Calculated properties

| Formula | System | Method | Total magnetic moment per atom [Bohr magnetons per atom] |
|---|---|---|---|
| HfVS4 | 2D form, fixed HfVSe4 cell | PBEsol | 0.17 |